formula  case  theory  remark  result
rutile TiO2 supercell (16 formula units) containing 1 oxygen vacancy and 2 Sc substituting for Ti  lowest arrangement found, stress-free, space group P1, the ideal rutile cell's axes a ≤ b  PBEsol on r2SCAN+rVV10 geometries  not checked against measurements; the rutile cell can't hold a distortion that may lower it  mean Born effective charge of O along a -2.86 e; mean Born effective charge of O along b -2.86 e; mean Born effective charge of O along c -3.45 e
anatase TiO2/GeO2 (001) superlattice  1 and 1 cation planes in turn, stress-free, space group I-4m2, the ideal anatase cell's axes a ≤ b  PBEsol on r2SCAN+rVV10 geometries  not checked against measurements  mean Born effective charge of O along a -2.53 e; mean Born effective charge of O along b -2.53 e; mean Born effective charge of O along c -2.34 e
anatase-type TiO2 with Si occupying 1 of the Ti sites in 8 formula units  stress-free, space group P-42m, the ideal anatase cell's axes a ≤ b  PBEsol on r2SCAN+rVV10 geometries  not checked against measurements  mean Born effective charge of O along a -3.04 e; mean Born effective charge of O along b -3.04 e; mean Born effective charge of O along c -2.71 e
(001) rs-MgO/rs-BeO SL  2 and 2 cation planes in turn, stress-free, space group P4/nmm, pseudocubic axes a ≤ b  PBEsol on r2SCAN+rVV10 geometries  not checked against measurements; the rock-salt cell is probably only metastable; the structure is a saddle, not a minimum  mean Born effective charge of O along a -2.12 e; mean Born effective charge of O along b -2.12 e; mean Born effective charge of O along c -2.08 e
rock-salt MgO with 2 Be for Mg in 16 formula units  one quasi-random cell, (001) film at -1% biaxial strain, space group P1, pseudocubic axes a ≤ b  PBEsol on r2SCAN+rVV10 geometries  not checked against measurements  mean Born effective charge of O along a -1.96 e; mean Born effective charge of O along b -1.96 e; mean Born effective charge of O along c -1.96 e
LaScO3 (perovskite)  (111) film at -2% biaxial strain, space group P21/c, pseudocubic axes a ≤ b ≤ c  PBEsol on r2SCAN+rVV10 geometries  not checked against measurements  mean Born effective charge of O along a -2.69 e; mean Born effective charge of O along b -2.80 e; mean Born effective charge of O along c -2.80 e
CaTiO3 (perovskite)  (001) film clamped to the lattice of SrMoO3, space group Pmn21, pseudocubic axes a ≤ b  PBEsol on r2SCAN+rVV10 geometries  not checked against measurements  mean Born effective charge of O along a -2.64 e; mean Born effective charge of O along b -2.64 e; mean Born effective charge of O along c -3.00 e
Gd-doped anatase TiO2 with 1 Gd on the Ti sublattice and 1 H at interstitial sites per 8 f.u.  lowest arrangement found, stress-free, space group P1, the ideal anatase cell's axes a ≤ b  PBEsol on r2SCAN+rVV10 geometries  not checked against measurements  mean Born effective charge of O along a -2.85 e; mean Born effective charge of O along b -3.04 e; mean Born effective charge of O along c -2.66 e; mean Born effective charge of H along a 0.32 e; mean Born effective charge of H along b 0.86 e; mean Born effective charge of H along c 0.38 e
rutile TiO2 supercell (8 formula units) containing 1 oxygen vacancy and 2 Al substituting for Ti  lowest arrangement found, (001) film at -2% biaxial strain, space group Cm, the ideal rutile cell's axes a ≤ b  PBEsol on r2SCAN+rVV10 geometries  not checked against measurements  mean Born effective charge of O along a -2.61 e; mean Born effective charge of O along b -2.61 e; mean Born effective charge of O along c -3.02 e
rutile TiO2 with 1 Sr for Ti and 2 F for O in 8 formula units  lowest arrangement found, stress-free, space group Imm2, the ideal rutile cell's axes a ≤ b  PBEsol on r2SCAN+rVV10 geometries  not checked against measurements  mean Born effective charge of O along a -2.69 e; mean Born effective charge of O along b -2.69 e; mean Born effective charge of O along c -2.88 e; mean Born effective charge of F along a -1.23 e; mean Born effective charge of F along b -1.23 e; mean Born effective charge of F along c -2.17 e
TiO2/HfO2 superlattice (rutile phase, (100) stacking)  2 and 2 cation planes in turn, stress-free, space group Pc, the ideal rutile cell's axes  PBEsol on r2SCAN+rVV10 geometries  not checked against measurements  mean Born effective charge of O along a -2.84 e; mean Born effective charge of O along b -2.88 e; mean Born effective charge of O along c -3.11 e
rutile TiO2 supercell (12 formula units) containing 1 oxygen vacancy and 2 B substituting for Ti  lowest arrangement found, stress-free, space group P1, the ideal rutile cell's axes a ≤ b  PBEsol on r2SCAN+rVV10 geometries  not checked against measurements; the rutile cell is partly reconstructed; the rutile cell can't hold a distortion that may lower it  mean Born effective charge of O along a -2.72 e; mean Born effective charge of O along b -2.70 e; mean Born effective charge of O along c -3.09 e